Computed values

Task: estimate the optB88-vdW//r²SCAN+rVV10 result for the reaction [C4H9O3P]H* + MoOCl4 → [C4H9O3P]MoOCl3* + HCl at a full inhibitor layer of butylphosphonic acid (bound by BuPO3H2 → PC4H10O3* + ½ H2; 5.9 per nm²), less one molecule per cell, on clean (110) facet of Mo (1.54 nm² cell) (remark: not checked against measurements; from a constrained structure, not a true saddle; its electronic state is in doubt; the reference layer relaxed to a lower form).
Answer: transition-state energy referenced to the reactants at infinite separation 0.97 eV

Task: estimate the rev-vdW-DF2//r²SCAN+rVV10 result for the reaction SiHCl3(g) → SiHCl2* + Cl* (dissociative adsorption) at two neighbouring atoms of a step's edge (bare Si and bare Si) on otherwise H-covered 4H-SiC(000-1) with bilayer steps (2.62 nm² cell) (remark: r2SCAN+rVV10 missed its lab check on barriers; a lower path may exist; a spin crossing wasn't calculated; a structure isn't fully relaxed; its electronic state is in doubt).
Answer: apparent barrier referenced to separated reactants -0.30 eV

Q: What does rev-vdW-DF2//r²SCAN+rVV10 give for the reaction HfCp(NMe2)3 → C11H22HfN3* + H* (by C-H scission; HfCp(NMe2)3 = (cyclopentadienyl)tris(dimethylamido)hafnium) at a full inhibitor layer of 2,2,6,6-tetramethyl-3,5-heptanedione (enol) (bound by Hthd → C11H19O2* + ½ H2; 1.9 per nm²), less one molecule per cell, on bare Ru(0001) (1.57 nm² cell) (remark: not checked against measurements; the inhibitors move aside, over an unknown barrier)?
A: The transition-state energy referenced to the reactants at infinite separation is -1.04 eV, the activation barrier from the adsorbed state is 0.81 eV, the change in transition-state energy on inhibition, inhibited minus uninhibited, most favourable site on each surface is 1.29 eV and the reaction energy with the products still adsorbed, referenced to the separated reactants is -2.05 eV.

Task: estimate the rev-vdW-DF2//r²SCAN+rVV10 result for the reaction [C2H3O2]* + Hf(OtBu)4 → OtBu* + [C2H3O2]Hf(OtBu)3* (Hf(OtBu)4 = tetrakis(tert-butoxo)hafnium) at a full inhibitor layer of acetic acid (bound by AcOH → C2H3O2* + ½ H2; 7.4 per nm²), less one molecule per cell, on clean (110) facet of W (1.48 nm² cell) (remark: not checked against measurements; from a constrained structure, not a true saddle).
Answer: transition-state energy referenced to the reactants at infinite separation 6.45 eV and activation barrier from the adsorbed state 6.97 eV

Task: estimate the HSE06-D3(BJ)//r²SCAN+rVV10 result for the reaction Mo(CO)6 → Mo(CO)5* + CO at a full inhibitor layer of butylphosphonic acid (bound by BuPO3H2 + OH* → PC4H10O3* + H2O; 3.4 per nm²), less one molecule per cell, on amorphous SiO2 with 4.1 OH per 100 Å² of surface (1.45 nm² cell) (remark: not checked against measurements; from a constrained structure, not a true saddle; one patch of a glass that a learned potential made; the slab has a lower form).
Answer: transition-state energy referenced to the reactants at infinite separation 1.49 eV, activation barrier from the adsorbed state 2.40 eV and change in transition-state energy on inhibition, inhibited minus uninhibited, most favourable site on each surface 1.24 eV

Q: What does optB88-vdW//r²SCAN+rVV10 give for the reaction O-H* + MoCl5 → O-MoCl4* + HCl on amorphous TiO2 with 4.1 OH per 100 Å² of surface (1.46 nm² cell) (remark: r2SCAN+rVV10 missed its lab check on barriers; one patch of a glass that a learned potential made)?
A: The transition-state energy referenced to the reactants at infinite separation is -0.90 eV.

Q: What does r²SCAN+rVV10 give for the reaction [C7H5O2]* + MoO2Cl2 → Cl* + [C7H5O2]MoO2Cl at a full inhibitor layer of benzoic acid (bound by PhCOOH + NH2* → C7H5O2* + NH3; 4.3 per nm²), less one molecule per cell, on a-Si3N4 with 4.3 NH2/nm² and 4.3 NH/nm² (1.16 nm² cell) (remark: not checked against measurements; from a constrained structure, not a true saddle; its edge-sharing tetrahedra may be unusually reactive; one patch of a glass that a learned potential made; the slab has a lower form; the true top may be higher)?
A: The transition-state energy referenced to the reactants at infinite separation is 0.80 eV and the activation barrier from the adsorbed state is 1.43 eV.

Q: What does r²SCAN+rVV10 give for the reaction O-H* + MoCl5 → O-MoCl4* + HCl at a full inhibitor layer of aniline (bound by aniline + OH* → C6H6N* + H2O; 4.2 per nm²), less one molecule per cell, on amorphous HfO2 with 6.7 OH per 100 Å² of surface (1.19 nm² cell) (remark: not checked against measurements; one patch of a glass that a learned potential made)?
A: The transition-state energy referenced to the reactants at infinite separation is -1.00 eV, the activation barrier from the adsorbed state is 0.86 eV and the change in transition-state energy on inhibition, inhibited minus uninhibited, most favourable site on each surface is 0.95 eV.

Q: What does optB88-vdW//r²SCAN+rVV10 give for the reaction Ru(tmm)(CO)3 → Ru(tmm)(CO)2* + CO* (Ru(tmm)(CO)3 = tricarbonyl(trimethylenemethane)ruthenium) at a full inhibitor layer of 1,2,4-triazole (bound by triazole → C2H2N3* + ½ H2; 5.6 per nm²), less one molecule per cell, on clean (100) surface of TiN (1.78 nm² cell) (remark: not checked against measurements; a higher saddle may lie on the way; an unconfirmed saddle; its electronic state is in doubt)?
A: The transition-state energy referenced to the reactants at infinite separation is 0.82 eV, the activation barrier from the adsorbed state is 1.84 eV and the change in transition-state energy on inhibition, inhibited minus uninhibited, most favourable site on each surface is 1.39 eV.

Q: What does PBE0-D3(BJ) on r²SCAN+rVV10 geometries give for the reaction Si-O + HF → Si-F + H-O of one molecule with one Si-O bond in fluorosilicate glass (SiOF) with 7% F (modelled as Si36F8O68) (at one 1.63 Å bond picked for a low transition state, with the attacked Si bonded to 4 O, and the leaving O to 2 Si at an angle of 132° to the bond) (remark: barely checked against measurements; the glass is a bond-switching model; probably about 0.2 eV too low, to judge by coupled cluster on molecules; the highest of 2 saddles)?
A: The E_TS (vs. free gas + empty glass) is 0.73 eV and the E_a (from the molecule's lowest state next to the bond) is 1.14 eV.

Q: What does HSE06-D3(BJ)//r²SCAN+rVV10 give for the reaction O-H* + GeCl4 → O-GeCl3* + HCl on a-Si2N2O with mixed termination (1.7 NH2 + 3.4 OH + 3.4 NH per nm²) (1.18 nm² cell) (remark: r2SCAN+rVV10 missed its lab check on barriers; its edge-sharing tetrahedra may be unusually reactive; one patch of a glass that a learned potential made; the slab has a lower form)?
A: The transition-state energy referenced to the reactants at infinite separation is 0.04 eV.

Task: estimate the optB88-vdW//r²SCAN+rVV10 result for the reaction HfCl4 → HfCl3* + Cl* at a full inhibitor layer of acetylacetone (enol) (bound by Hacac → C5H7O2* + ½ H2; 2.7 per nm²), less one molecule per cell, on clean (0001) facet of Co (1.47 nm² cell) (remark: not checked against measurements; from a constrained structure, not a true saddle).
Answer: transition-state energy referenced to the reactants at infinite separation -1.57 eV, activation barrier from the adsorbed state 0.46 eV and change in transition-state energy on inhibition, inhibited minus uninhibited, most favourable site on each surface 0.19 eV